Calculations on BaLa2S4 [Fd-3m] with r2SCAN+D4 yield a harmonic average of the effective mass of holes over crystal directions of 1.047 m0.